Computed values

[rev-vdW-DF2//r2SCAN+rVV10] bare W(110) surface, reaction PhPO3H2 → C6H6O3P* + H* (by C-H scission; PhPO3H2 = phenylphosphonic acid), slab cell with a surface area of 1.13 nm² (remark: r2SCAN+rVV10 missed its lab check on barriers): activation barrier from the adsorbed state = 0.91 eV, TS energy relative to separated reactants = -2.95 eV
[r2SCAN+rVV10//rev-vdW-DF2] the reaction CH3CHCH* → CH3CHC* + H* on Al/Co-terminated CoAl(110) (remark: the same calculation in rev-vdW-DF2 missed its lab check; the slab's lower magnetic state isn't used): forward activation barrier from the adsorbed reactant = 0.38 eV
[LDA] rutile-type TiO2 with 2 substitutional La on the Ti sublattice and 1 vacancy on the O sublattice per 16-formula-unit cell, lowest-energy config. found, stress = 0, SG P1, ideal rutile axes, a ≤ b (remark: the same calculation in r2SCAN+rVV10 missed its lab check; the rutile cell is partly reconstructed; the rutile cell can't hold a distortion that may lower it; the cell is polar, so this may be a frozen ferroelectric's response; undoped rutile TiO2 comes out much too soft): ω_soft (E ∥ a) = 58 cm⁻¹, soft-mode frequency along the b axis = 51 cm⁻¹, wavenumber of the soft transverse optical phonon polarised along c = 58 cm⁻¹, relative weight of the soft mode in the phonon part of the permittivity (E ∥ a) = 0.07, relative weight of the soft mode in the phonon part of the permittivity (E ∥ b) = 0.26, c-axis soft-mode contribution normalized to the c-axis ionic dielectric constant = 0.12
[rev-vdW-DF2//r2SCAN+rVV10] amorphous Al2O3 film surface with an areal OH density of 7.2/nm², reaction O-H* + HfCp2Cl2 → O-Hf(C5H5)Cl2* + CpH (HfCp2Cl2 = dichlorobis(cyclopentadienyl)hafnium), slab cell with a surface area of 1.11 nm² (remark: not checked against measurements; one patch of a glass that a learned potential made; the slab has a lower form): reaction energy before product desorption, relative to the separated reactants = -1.30 eV, ΔE_rxn (separated reactants → separated products) = -0.80 eV, by-product desorption energy = 0.50 eV
[r²SCAN] Si (Fd-3m, cubic), Ga on Si's site at the Frank partial of interstitial type, Burgers vector 1/3⟨111⟩, line along ⟨110⟩, fault plane (111), core structure: 5/7 ring, with every atom fourfold, one defect per 15.4 Å of line: nearest-neighbour distance of Ga in the bulk, charge state -1 = 2.38 Å, q_Löwdin(Ga), bulk, defect charge -1 = -0.26 e
[PBE0-D3(BJ)] gas-phase reaction SiCl3(NEt2) → SiCl3(NHEt) + C2H4: imaginary frequency of the transition state (absolute value) = 2086 cm⁻¹, C···H separation in the TS structure for the bond undergoing scission = 1.401 Å, N···C separation in the TS structure for the bond undergoing scission = 2.004 Å, N-H distance of the forming bond at the TS = 1.348 Å
[r2SCAN+rVV10] substrate-free ZrO2 film 6 cation layers thick, cut parallel to the (010) plane of the monoclinic P21/c crystal, H2O coverage of 1 per 27 Å² on each side (remark: not checked against measurements; sensitive to the arrangement of H): average Bader charge per cation in cation layer 1 from the higher-E_vac surface = 2.65 e, average Bader charge per cation in cation layer 2 from the higher-E_vac surface = 2.67 e, average Bader charge per cation in cation layer 3 from the higher-E_vac surface = 2.67 e, average Bader charge per cation in cation layer 4 from the higher-E_vac surface = 2.67 e, average Bader charge per cation in cation layer 5 from the higher-E_vac surface = 2.67 e, average Bader charge per cation in cation layer 6 from the higher-E_vac surface = 2.66 e
[DD-RSH-CAM] YAG (Y3Al5O12), As substitutional on Y: nearest-neighbour As–O distance, charge state +2 = 1.84 Å, off-center distance of the As dopant, charge state +2 = 0.67 Å, nearest-neighbour As–O distance, charge state 0 = 1.85 Å, off-center distance of the As dopant, charge state 0 = 0.64 Å
[B3LYP-D4/C-PCM] first intermediate in the aqueous cleavage of the Ge-O bond of Ge(OH)3-OH by F⁻, 3 further explicit waters, etchant at 1 mol/L, associative path; at this point: adduct: Ge–O(leaving group) distance = 1.859 Å, d(Ge–F) of the new bond = 1.903 Å, ∠(new bond, bond to LG) = 177 °
[HSE06 (partly with r2SCAN force constants) + T-matrix and Boltzmann transport] ZnInGaO4 (R3m, rhombohedral), vacancy on O's site, ordered structure, O site coordinated by 1 Zn and 3 In, +2 charge state, electron-phonon scattering neglected, defect concentration 1×10²⁰ cm⁻³, directionally averaged (remark: the same calculation in r2SCAN missed its lab check on dopants that give free carriers; the defect's scattering is probably a little low; the real, disordered material conducts heat much less well; probably a little high, from the phonon mesh; a lower structure may have been missed; this charge state may not be the stable one): reduction in lattice thermal conductivity at 300 K = 19 %, extra thermal resistivity at T = 300 K = 9.0 m K/kW
[ωB97M(2) with measured sublimation enthalpies and rev-vdW-DF2's formation energy of the solid] reaction Ni(iPr-amd)2(g) + 2 SiH4(g) → NiSi2(s) + 2 CH3CH(CH3)NCHCH3(g) + 2/3 CH3CHCH2(g) + 2 CH3CN(g) + 5 H2(g), iPr-amd: N,N'-diisopropylacetamidinate (remark: the same calculation in ωB97M-V missed its lab check): reaction enthalpy at 298 K = 0.81 eV
[transition-state theory with Eckart tunneling on PW6B95-D3(BJ)//ωB97X-D3(BJ)] the gas-phase ligand exchange Rh(acac)(cod) + Si2H6 → RhH(cod) + CH3C(O)CHC(CH3)OSiH2SiH3, acac: acetylacetonate, cod: 1,5-cyclooctadiene (remark: not checked against measurements): log10 of the high-pressure-limit rate constant (cm³ molecule⁻¹ s⁻¹) at 100 °C = -27.4, log10 of the high-pressure-limit rate constant (cm³ molecule⁻¹ s⁻¹) at 200 °C = -23.4, log10 of the high-pressure-limit rate constant (cm³ molecule⁻¹ s⁻¹) at 300 °C = -21.7, log10 of the high-pressure-limit rate constant (cm³ molecule⁻¹ s⁻¹) at 400 °C = -20.6
[r2SCAN-D4/SMD//B3LYP-D4 with no outer waters] aqueous conversion of [SnF(H2O)3]⁺ (distorted seesaw, singlet) to [SnF(H2O)2]⁺ (trigonal pyramidal, singlet), water gained or lost referenced to the liquid (remark: not checked against measurements): ΔG⦵ at 25 °C = 6.3 kJ/mol
[LAK on r2SCAN geometries] amorphous multicomponent oxide with In, Ga and Zn cations in a mole ratio of 2:1:1, O atom (bonded to 1 In and 2 Ga at 1.82 to 2.13 Å), undefected host, quenched structure no. 1 (remark: such values missed their lab check; a learned potential made the glass): oxygen-17 quadrupolar coupling C_Q = 3.31 MHz
[RPBE//r2SCAN+rVV10] SiO2(101) surface (α-cristobalite) bearing 4.9 OH/nm² as single silanols, reaction O-H* + Mn(EtCp)2 → O-Mn(EtCp)* + EtCpH (first ligand exchange), lateral cell area of 1.63 nm² (remark: r2SCAN+rVV10 missed its lab check on barriers; a higher saddle may lie on the way; a spin crossing wasn't calculated): activation energy from the adsorbed state = 1.43 eV, barrier for the back reaction of the adsorbed products = 0.73 eV, overall energy barrier including desorption (largest rise from any state to a later one) = 1.43 eV
[PW6B95-D3(BJ)//ωB97X-D3(BJ)] gas-phase reaction Hf(CH3O)3Cp + Si(NH2)4 → Hf(NHSi(NH2)3)(CH3O)3 + CpH, second reactant: a molecular model of an amino group; surface modeled: silicon nitride (remark: not checked against measurements; another of the model's groups binds in the highest saddle, which may lie too low): enthalpy of the singlet transition state relative to the separated reactants at 298 K = 55.2 kJ/mol
[HSE06 on r2SCAN geometries] gallium zinc oxide (amorphous, 5 Ga per 1 Zn), O atom (bonded to 2 Ga and 1 Zn; to 1 Ga and 2 Zn without the defect; 3.75 Å from the defect) at interstitial H (charge +1; as a hydroxyl; nearest metals Ga at 2.4 Å, Ga at 2.6 Å, Ga at 2.6 Å, Ga at 2.8 Å and Ga at 3.4 Å) (remark: such values missed their lab check; a learned potential made the glass; includes a lasting rearrangement of the glass): oxygen-17 quadrupolar coupling C_Q = 3.60 MHz
[r2SCAN + Boltzmann transport with a constant relaxation time] Pd3Pb (Pm-3m), r2SCAN structure (remark: this method missed its lab check on Hall coefficients for a constant mean free path): 295 K ordinary Hall coeff. (low field, − for electrons, + for holes) = 46.4 ×10⁻¹⁰ m³/C
[r2SCAN+rVV10] ZrO2:Mg,Nb (3.12 and 6.25 cat%, respectively) in the monoclinic P21/c phase, fully relaxed, single Zr29Nb2MgO64 SQS: monoclinic β angle = 99.1 °, average volume per cation = 34.74 Å3
[optB88-vdW//rev-vdW-DF2] reaction Al(N(CH3)2)3* → Al(N(CH3)2)2* + N(CH3)2* on Al-terminated γ-TiAl(110) (remark: this method puts whole depositions too far uphill): ΔE of reaction with adsorbates at infinite separation = -0.30 eV
[HSE06 ΔSCF on r2SCAN+rVV10 geometries] pristine MgO (100) facet, surface Mg atom (bonded to 5 O, and to O of the adsorbate; level with the adsorbate-free surface's top heavy atom) beside intact adsorbed H2O, 0.71 nm⁻² coverage (remark: its calibration, in a metal, may not carry over): Mg 2p3/2 BE (vs. E_vac of the adsorbate-free surface, one-point calibration to experiment) = 53.79 eV
[PBE0-D3(BJ)/SMD//B3LYP-D4 with no outer waters and a literature proton hydration energy] aqueous half-reaction [VF4(H2O)2]⁻ + e⁻ ⇌ [VF4(H2O)2]²⁻ (remark: the same calculation in ωB97M-V/SMD missed its lab check; the method's mean absolute error on like measurements is 0.38 V): standard-state reduction potential referenced to SHE = -2.00 V
[transition-state theory on optB88-vdW//r2SCAN+rVV10] TiN(100) (clean surface), reaction Mo(NtBu)2(NMe2)2 → Mo(NtBu)2(NMe2)* + NMe2* (Mo(NtBu)2(NMe2)2 = bis(tert-butylimido)bis(dimethylamido)molybdenum) at a full inhibitor layer of bis(dimethylamino)dimethylsilane (bound by SiMe2(NMe2)2 → SiC4H12N* + C2H6N*; 1.1 per nm²), less one molecule per cell,, 1.78 nm² supercell, gas pressure 10 Pa (remark: not checked against measurements; an unconfirmed saddle; with estimated vibrations): Arrhenius parameter Ea for the rate constant from the adsorbed state at 250 °C = 1.65 eV, log10 of the forward rate constant from the adsorbed state (s⁻¹) at 250 °C = -2.8, log10 kr (reverse reaction, kr in s⁻¹) at 250 °C = -2.4, log10 of the reaction probability at 250 °C = 0.0
[G₀W₀@r2SCAN + r2SCAN relaxation energies] A-type La2O3, Bi substitutional on La (remark: spin-orbit coupling matters here, and is left out; r2SCAN misplaces the host's 4f levels; the host's gap may be too narrow; not converged with the cell's size; not checked against measurements): trap level Et − Ev (0/2-) = 4.24 eV
[RPBE on rescaled r2SCAN geometries] MoP (P-6m2, hexagonal), free-standing 0.8 nm thick (0001) film, conduction along [1-100] at 300 K, ordered array of 5.5 fluorine adatoms per nm² on the upper face of 5 atomic layers ending in molybdenum on both sides (remark: not checked against measurements): ballistic-limit G/W = 7.17 G₀/nm, Sharvin conductance per unit cross section GSh/A = 0.695 ×10¹⁵ S/m², ballistic conductance per unit area relative to bulk = 1.16, σ/σ_bulk (same constant τ) = 0.498
[LAK on r2SCAN geometries] gallium zinc oxide (amorphous, 2 Ga per 1 Zn), Zn atom (bonded to 4 O at 1.94 to 2.03 Å), undefected host, quenched structure no. 2 (remark: such values missed their lab check; a learned potential made the glass): QCC C_Q for Zn-67 = 28.8 MHz
[RPBE//rev-vdW-DF2] the reaction HCO* → CH* + O* on Ru/Si-terminated CsCl-type RuSi(110) (remark: not checked against measurements): ΔE of reaction with adsorbates at infinite separation = -0.01 eV
[HSE06] 2H-WSe2, Cu at an interstitial site, μi = μi(pure element) for every species (remark: a lower state may be missing; not checked against measurements): ΔHf (EF = E_VBM + Eg/2) = 1.41 eV, lowest-formation-energy charge state at midgap = 1 e, defect formation energy at the valence band maximum (q = +1) = 0.65 eV
[LDA on r2SCAN+rVV10 geometries] a free-standing (010) film of 6 cation layers cut from non-polar orthorhombic (Pbcn) Hf0.5Zr0.5O2, indexed on a 4.9 × 5.7 × 5.2 Å cell, Hf and Zr in alternate planes, with 2 H2O taken up on each face per 26 Å² cell (remark: the same calculation in r2SCAN+rVV10 missed its lab check; it may have no barrier to the lower form; only metastable): E_surf (mean of both faces, relative to the crystal and free H2O at 0 K) = -0.46 J m⁻², adsorption energy per H2O relative to the bare film (negative if favorable) = -1.596 eV
[LAK on r2SCAN geometries] β-Ga2O3 (C2/m) with substitutional Ce_Ga at a concentration of 1.6×10²¹ cm⁻³ (4.17% of Ga sites), periodically repeated neutral dopants, site with 6 O neighbors and point symmetry m, r2SCAN lattice constants of the pristine host, no SOC (remark: not checked against measurements; dopant states pin the Fermi level, so the carrier count is an estimate): impurity scattering potential for electrons (rms matrix element times cell volume) at q = 0.67 Å⁻¹ and 1.21 eV from the conduction band edge = 41 eV Å³
[binary-encounter-Bethe (BEB) theory on Hartree-Fock orbitals with an ωB97M-V threshold] gaseous Ru(OAc), name: (acetato)ruthenium (remark: not checked against measurements; Hartree-Fock's electronic state may differ from DFT's): electron-impact ionisation rate coefficient for Maxwellian electrons at kT = 2 eV = 4.8e-16 m³/s, electron-impact ionisation rate coefficient for Maxwellian electrons at kT = 3 eV = 3.2e-15 m³/s, electron-impact ionisation rate coefficient for Maxwellian electrons at kT = 5 eV = 1.9e-14 m³/s, electron-impact ionisation rate coefficient for Maxwellian electrons at kT = 10 eV = 9.1e-14 m³/s
[HSE06 ΔSCF on r2SCAN geometries] 4H-SiC (P63mc), Cl on C's site next to interstitial F, 4H polytype, charge +2, on the C site with 4 Si at 1.89 Å, atom: Si with 1 F at 1.83 Å, 3 C at 1.85 to 1.86 Å and 1 Cl at 2.49 Å, 1.8 Å from the defect (remark: such values missed their lab check; the frozen core may make Si's shifts 10 to 20% too large): silicon 2p core-electron binding energy minus its value at the same site in the defect-free lattice = 1.96 eV, Si 2p core-level shift with respect to the site-averaged pristine bulk value = 1.98 eV